| Crystal | Symmetry | System | Functional | Remark | Result |
|---|---|---|---|---|---|
| Fe2Ni5 | R-3m, no. 166 | (11-20) surface plane, 3.7 Å film | r2SCAN | - | magnetic moment 1.5 μB per atom |
| Hf2Ta2AlC3 | P63/mmc, no. 194 | - | r2SCAN+SOC | - | density of states within about 0.4 eV of the Fermi level 0.243 states/eV per atom |
| RuPt2Al4 | R-3m | - | PET-MAD-S 1.6 (machine-learned potential) | without LO-TO splitting | highest zone-center phonon 337 cm⁻¹ |
| RbSe3 | P-1, no. 2 | - | evGW@r2SCAN | - | theoretical band gap 2.9 eV |
| Au3Ag | I4/mmm | Li substituting for Au (site 1 of 2), 1 in 24 | PBEsol | - | density of states within about 0.4 eV of the Fermi level 0.282 states/eV per atom |
| Po (polonium) | Pm-3m, no. 221 | (110) surface plane, 11.7 Å film | HSE06 | doubtful: it includes the strain energy of another functional's geometry | surface energy 0.3 J/m² |
| RuPt2 | I4/mmm, no. 139 | - | r2SCAN+SOC | - | density of states within about 0.2 eV of the Fermi level 1.312 states/eV per atom; mean Fermi velocity 3.728 10⁵ m/s |
| ZnCN2 (zinc cyanamide) | C2, no. 5 | Ge_N center, 1 in 16 | TASK | - | net spin moment of the cell 1.004 μB; largest spin moment on one atom 0.326 μB |
| AuAgSn2 | P21/m, no. 11 | - | HSE06 | doubtful: it includes the strain energy of another functional's geometry | formation energy 0.0 eV per atom |
| Sn2InSbTe5 | Cmc21, no. 36 | two-dimensional (2D) nanosheet, 1 layer | rVV10 | - | hole mass (harmonic mean over directions) 0.620 m_e |
| V5Pd | Cmmm, no. 65 | - | r2SCAN | - | density of states within about 0.4 eV of the Fermi level 0.986 states/eV per atom |
| Sr2TaO4 | I4/mmm | (100) surface, 6.0 Å film | r2SCAN | - | mean distance to the nearest neighbour 2.120 Å; distance between the film's outermost nuclei 3.985 Å; shortest distance between two atoms 1.967 Å |
| Sr4Zn3Ge | Pmm2, no. 25 | - | PBEsol | - | density of states within about 0.4 eV of the Fermi level 0.775 states/eV per atom |
| PtCoO2 delafossite | - | Ag_Pt center, 25% Ag | r2SCAN | - | density of states within about 0.4 eV of the Fermi level 0.189 states/eV per atom |
| zinc-blende InSb | F-43m | Ta substituting for In, 1 in 16 | PBEsol | doubtful | substitution energy 2.7 eV |
| TaW2Mo | P4mm, no. 99 | neutral Ta_W center (8-fold site), 32-atom cell, from the pure elements | r2SCAN+D3(BJ)-ATM | - | formation energy -0.2 eV |
| CoPTe | P213 | - | PBEsol | - | electron effective mass 1.63 electron masses |
| Nb4Ru | P-1 | neutral H interstitial, 35-atom cell | optB88-vdW | - | density of states within about 0.4 eV of the Fermi level 0.774 states/eV per atom |
| ilmenite-type zinc metatitanate | - | vanadium substitutional on zinc, 7.14% V | HSE06 | - | lattice constant a 5.069 Å; lattice constant c 13.92 Å; mean distance from the doped site to its 6 nearest neighbours 2.117 Å; change in volume per atom 0.121 % |
| MgZn6Ga2 | Immm | neutral Ga interstitial, 27-atom cell, from the pure elements | HSE06 | doubtful: it includes the strain energy of another functional's geometry | formation energy 0.8 eV |
| Cu2GeS3 (copper germanium sulfide) | Fdd2, no. 43 | P_S center (site 1 of 3), 1 in 12 | r2SCAN | - | lattice constant a 7.462 Å; lattice constant b 22.48 Å; lattice constant c 10.47 Å; mean distance from the doped site to its 4 nearest neighbours 2.218 Å; change in volume per atom 0.181 % |
| CsGeBiBr6 | P312, no. 149 | (11-20) surface plane, 3.6 Å film | r2SCAN | - | electron affinity 3.7 eV |
| ZnBi2O6 | P-31m, no. 162 | (10-11) surface plane, 9.7 Å film | r2SCAN | - | ionization energy 7.6 eV |
| IrPt | - | (001) film, about 8 Å thick, with Ni for the outermost Ir | HISS | - | density of states within about 0.2 eV of the Fermi level 0.822 states/eV per atom |